Calculated properties

We ran TASK on N on Si's site near the interface of pseudomorphic Si0.75Ge0.25 on Si(001) (d = 2.4 Å into Si from interface 1, 4 bonded Si neighbours) (remark: one site in one model; shallow levels aren't counted) and found that its lowest-energy charge state with the Fermi level at the Si0.75Ge0.25 valence band edge is 0.00 e and its stable defect charge state at EF = EC of Si0.75Ge0.25 is -1 e.
When interstitial H near the interface of nitrided SiO2 on Si0.75Ge0.25(110) strained to Si (9.5 Å into the Si0.75Ge0.25 from interface 1, bonded to 2 Si at charge +1, bonded to 1 Si at charge -1) is calculated with TASK (remark: one site in one model; shallow levels aren't counted), the lowest-energy charge state with the Fermi level at the Si0.75Ge0.25 valence band edge is 1 e and the stable defect charge state at EF = EC of Si0.75Ge0.25 is -1 e.